First-principles data

| Formula | Space group | System | Theory | Dopant formation energy at mid-gap [eV] |
|---|---|---|---|---|
| La₃VO₇ | Pnma, #62 | calcium-on-lanthanum substitution | the study of a defect (r²SCAN, against HSE06's band edges) | 0.64 |
| ZnTiN₂ (zinc titanium nitride) | Pna2₁, #33 | aluminum-on-titanium substitution | the study of a defect (r²SCAN, against HSE06's band edges) | 0.56 |
| Cs₂Sb₂TeS₃ | P1̄, #2 | tin-on-antimony substitution | the study of a defect (r²SCAN+rVV10, against HSE06's band edges, with one trapped carrier's self-interaction removed) | 0.52 |
| Mg3ZnTe4 | P-43m | Li on Mg's site | the study of a defect (r²SCAN+rVV10, against HSE06's band edges, with one trapped carrier's self-interaction removed) | 0.17 |
| MgC₂ (magnesium dicarbide) | P4₂/mnm, #136 | sodium-on-magnesium substitution | the study of a defect (r²SCAN, against HSE06's band edges) | 0.09 |
| ZnAlON | Pmc2₁, #26 | beryllium-on-aluminum substitution | the study of a defect (r²SCAN, against HSE06's band edges, with one trapped carrier's self-interaction removed) | 1.77 |
| Sb₂SiO₅ | Cmc2₁, #36 | tin-on-antimony substitution | the study of a defect (r²SCAN, against HSE06's band edges) | 0.95 |
| PbSe₂O₅ (lead diselenite) | P2₁/c, #14 | arsenic-on-selenium substitution | the study of a defect (r²SCAN+rVV10, against HSE06's band edges, with one trapped carrier's self-interaction removed) | 0.49 |
| ordered ZnSe₀.₂₅S₀.₇₅ | R3m, #160 | lithium-on-zinc substitution | the study of a defect (r²SCAN, against HSE06's band edges) | -0.27 |
| In6WO12 | R-3 | Zn on In's site | the study of a defect (r²SCAN, against HSE06's band edges) | 1.35 |
| ScRhO₃ | P2₁/c, #14 | magnesium-on-scandium substitution | the study of a defect (r²SCAN, against HSE06's band edges, with one trapped carrier's self-interaction removed) | -0.54 |
| Na2Ag2GaAl3O8 | P1 | Be on Al's site | the study of a defect (r²SCAN, against HSE06's band edges, with one trapped carrier's self-interaction removed) | 1.49 |
| Pr₆Dy₉H₄O₁₅F₁₁ | Amm2, #38 | calcium-on-dysprosium substitution | the study of a defect (r²SCAN, against HSE06's band edges) | 0.09 |
| ordered Cd₀.₂₅Zn₀.₇₅O | Pmn2₁, #31 | lithium-on-zinc substitution | the study of a defect (r²SCAN+rVV10, against HSE06's band edges, with one trapped carrier's self-interaction removed) | 1.03 |
| Ba₃Ca₄H₁₂Cl₂ | P6̄, #174 | sodium-on-calcium substitution | the study of a defect (r²SCAN, against HSE06's band edges) | 0.74 |